Simulation summary

hydroxylated hexagonal La2O3(0001), with 10.0 OH per nm², reaction Ru(tmm)(CO)3 → RuC7H6O3* (in which the surface's O-H bond parts; Ru(tmm)(CO)3 = tricarbonyl(trimethylenemethane)ruthenium) at a full inhibitor layer of aniline (bound by aniline + OH* → C6H6N* + H2O; 3.3 per nm²), 1.20 nm² cell, gas at 10 Pa
functional: transition-state theory on ωB97M-V//r2SCAN+rVV10
remark: not checked against measurements; includes a rearrangement of the surface; other bonds change too; the inhibitors move aside, over an unknown barrier; the slab has a lower form; the surface has many forms, and lower ones may exist; with estimated vibrations
log10 of the reverse rate constant in s⁻¹ at 250 °C: -2.9

bare Pt(111) surface, reaction Ru(EtCp)(dmpd) → C14H19Ru* + H* (by C-H scission; Ru(EtCp)(dmpd) = (2,4-dimethylpentadienyl)(ethylcyclopentadienyl)ruthenium), 1.07 nm² cell, gas at 10 Pa
functional: transition-state theory on rev-vdW-DF2//r2SCAN+rVV10
remark: this method missed its lab check on sticking probabilities; a higher saddle may lie on the way; crowded by its periodic images; its electronic state is in doubt
log10 of the reverse rate constant in s⁻¹ at 250 °C: 6.1
log10 γ (γ = reaction probability per collision) at 250 °C: 0.0

bare W(110), reaction Hf(MeCp)2Me2 → C14H19Hf* + H* (by C-H scission; Hf(MeCp)2Me2 = dimethylbis(methylcyclopentadienyl)hafnium) at a full inhibitor layer of butanethiol (bound by BuSH → C4H9S* + ½ H2; 6.1 per nm²), less one molecule per cell,, 1.48 nm² cell, gas at 10 Pa
functional: transition-state theory on optB88-vdW//r2SCAN+rVV10
remark: not checked against measurements; a product has no bond to the surface, and might desorb; the reference layer relaxed to a lower form; with estimated vibrations
log10 of the reverse rate constant in s⁻¹ at 250 °C: 1.5

clean TiN(100), reaction Mo(CO)6 → Mo(CO)5* + CO* at a full inhibitor layer of ethanol (bound by EtOH → C2H5O* + ½ H2; 6.7 per nm²), less one molecule per cell,, 1.78 nm² cell, gas at 10 Pa
functional: transition-state theory on r2SCAN+rVV10
remark: not checked against measurements; a product has no bond to the surface, and might desorb; with estimated vibrations
log10 of the reverse rate constant in s⁻¹ at 250 °C: 12.7

bare Cu(111) surface, reaction Ru(dmpd)2 → C14H21Ru* + H* (by C-H scission; Ru(dmpd)2 = bis(2,4-dimethylpentadienyl)ruthenium) at a full inhibitor layer of butanethiol (bound by BuSH → C4H9S* + ½ H2; 6.1 per nm²), less one molecule per cell,, 1.48 nm² cell, gas at 10 Pa
functional: transition-state theory on r2SCAN+rVV10
remark: not checked against measurements; a higher saddle may lie on the way; a product has no bond to the surface, and might desorb; a surface atom is drawn up, over an unknown barrier; an unconfirmed saddle; with estimated vibrations
log10 of the reverse rate constant in s⁻¹ at 250 °C: -1.6

Si(100)-(2×1), with one H on each dimer atom, carrying the product of RuO4 → RuO3* + O* (with further changes of bonds, opening one of the surface's Si-Si bonds, with one of its O inserted into a bond of the surface), reaction RuO(μ-O)2* + H2 → RuH(OH)(μ-O)2*, 1.18 nm² cell, gas at 10 Pa
functional: transition-state theory on HSE06-D3(BJ)//r2SCAN+rVV10
remark: not checked against measurements; its electronic state is in doubt; other bonds change too; the precursor's own reaction is doubtful; the reference surface relaxed to a lower form; the surface rearranged as it relaxed
log10 of the reverse rate constant in s⁻¹ at 250 °C: -1.3

hydroxylated monoclinic ZrO2(-111), with 4.5 bridging OH per nm², reaction O-H* + MoCl5 → O-MoCl4* + HCl at a full inhibitor layer of trimethoxy(propyl)silane (bound by Si(nPr)(OMe)3 + H* → SiC5H13O2* + CH4O; 2.3 per nm²), less one molecule per cell,, 1.33 nm² cell, gas at 10 Pa
functional: transition-state theory on optB88-vdW//r2SCAN+rVV10
remark: not checked against measurements; other bonds change too; with estimated vibrations
log10 of the reverse rate constant in s⁻¹ at 400 °C: 11.1
log10 γ (γ = reaction probability per collision) at 400 °C: 0.0

wurtzite CoO(0001) with 5.7 bridging OH per nm² (a model of native cobalt oxide), reaction [C4H9O3P]H* + MoCl5 → [C4H9O3P]MoCl4* + HCl at a full inhibitor layer of butylphosphonic acid (bound by BuPO3H2 → PC4H10O3* + H*; 2.8 per nm²), 1.40 nm² cell, gas at 10 Pa
functional: transition-state theory on rev-vdW-DF2//r2SCAN+rVV10
remark: not checked against measurements; a chelated product may be lower; an unconfirmed saddle; its electronic state is in doubt; this method nearly closes the oxide's gap; with estimated vibrations
log10 of the reverse rate constant in s⁻¹ at 400 °C: 12.8

bare Ru(0001) surface, reaction [C6H9]* + RuO4 → [C6H9]O2RuO2* at a full inhibitor layer of 1-hexyne (bound by BuCCH → C6H9* + ½ H2; 6.3 per nm²), less one molecule per cell,, 1.57 nm² cell, gas at 10 Pa
functional: transition-state theory on rev-vdW-DF2//r2SCAN+rVV10
remark: not checked against measurements; from a constrained structure, not a true saddle; the rate leaves out the wait in a deeper state, so may be far too fast; the top may be a constrained point on the way into the layer; with estimated vibrations
log10 of the reverse rate constant in s⁻¹ at 250 °C: -1.6
log10 γ (γ = reaction probability per collision) at 250 °C: -1.4

bare Ta(110), reaction Ru(EtCp)2 → Ru(EtCp)* + EtCp* (Ru(EtCp)2 = bis(ethylcyclopentadienyl)ruthenium), 1.23 nm² cell, gas at 10 Pa
functional: transition-state theory on optB88-vdW//r2SCAN+rVV10
remark: r2SCAN+rVV10 missed its lab check on sticking probabilities; a higher saddle may lie on the way
log10 of the reverse rate constant in s⁻¹ at 250 °C: -1.0
log10 γ (γ = reaction probability per collision) at 250 °C: 0.0

clean c-TaN(100), distorted, reaction HfCp(NMe2)3 → Hf(C5H5)(NMe2)2* + NMe2* (HfCp(NMe2)3 = (cyclopentadienyl)tris(dimethylamido)hafnium), 1.54 nm² cell, gas at 10 Pa
functional: transition-state theory on optB88-vdW//r2SCAN+rVV10
remark: r2SCAN+rVV10 missed its lab check on sticking probabilities; a structure isn't fully relaxed; its electronic state is in doubt; the ideal slab's distortion is peculiar to this cell
log10 of the reverse rate constant in s⁻¹ at 250 °C: 2.6
log10 γ (γ = reaction probability per collision) at 250 °C: 0.0

amorphous Si3N4 with 4.3 NH2 and 4.3 NH per nm², reaction [C2H4S2]H* + Ru(EtCp)2 → [C2H4S2]Ru(EtCp)* + EtCpH (Ru(EtCp)2 = bis(ethylcyclopentadienyl)ruthenium) at a full inhibitor layer of 1,2-ethanedithiol (bound by ethanedithiol + NH2* → C2H5S2* + NH3; 3.4 per nm²), 1.16 nm² cell, gas at 10 Pa
functional: transition-state theory on rev-vdW-DF2//r2SCAN+rVV10
remark: not checked against measurements; its edge-sharing tetrahedra may be unusually reactive; one patch of a glass that a learned potential made; the reference layer relaxed to a lower form; the slab has a lower form; with estimated vibrations
log10 of the reverse rate constant in s⁻¹ at 250 °C: 4.6
log10 γ (γ = reaction probability per collision) at 250 °C: -13.7

low-cristobalite SiO₂(101) carrying 4.9 surface-bound Cl per nm², reaction Cl* + RuO4 → RuO4Cl* (bound by one of its O in the place of that Cl), 1.63 nm² cell, gas at 10 Pa
functional: transition-state theory on ωB97M-V//r2SCAN+rVV10
remark: r2SCAN+rVV10 missed its lab check on sticking probabilities; its electronic state is in doubt
log10 of the reverse rate constant in s⁻¹ at 250 °C: 5.2

clean C54-TiSi₂(001) surface, reaction C4H10O3P* + H2O → BuPO3H2 + OH* at a full inhibitor layer of butylphosphonic acid (bound by BuPO3H2 → PC4H10O3* + H*; 3.8 per nm²), 1.57 nm² cell, gas at 10 Pa
functional: transition-state theory on rev-vdW-DF2//r2SCAN+rVV10
remark: r2SCAN+rVV10 missed its lab check on layers' densities and losses; the saddle may be that of another motion; the slab has a lower form
log10 of the reverse rate constant in s⁻¹ at 250 °C: 12.3
log10 γ (γ = reaction probability per collision) at 250 °C: -22.1

clean NiAl(110), reaction [C4H9S]* + Hf(NMe2)4 → NMe2* + [C4H9S]Hf(NMe2)3 (Hf(NMe2)4 = tetrakis(dimethylamido)hafnium) at a full inhibitor layer of butanethiol (bound by BuSH → C4H9S* + ½ H2; 6.5 per nm²), 0.92 nm² cell, gas at 10 Pa
functional: transition-state theory on r2SCAN+rVV10
remark: not checked against measurements; a higher saddle may lie on the way; a surface atom is drawn up, over an unknown barrier; an inhibitor lifts off the surface, over an unknown barrier; from a constrained structure, not a true saddle; includes a rearrangement of the surface; the products lie above the transition state; the top may be a constrained point on the way into the layer; with estimated vibrations
log10 of the reverse rate constant in s⁻¹ at 250 °C: 11.7
log10 γ (γ = reaction probability per collision) at 250 °C: -33.0

bare Rh(111) surface, reaction Ru(EtCp)2 → Ru(EtCp)* + EtCp* (Ru(EtCp)2 = bis(ethylcyclopentadienyl)ruthenium), 0.99 nm² cell, gas at 10 Pa
functional: transition-state theory on rev-vdW-DF2//r2SCAN+rVV10
remark: this method missed its lab check on sticking probabilities; a higher saddle may lie on the way; crowded by its periodic images; its electronic state is in doubt; r2SCAN+rVV10's magnetism here may be an artefact
log10 of the reverse rate constant in s⁻¹ at 250 °C: 4.6
log10 γ (γ = reaction probability per collision) at 250 °C: 0.0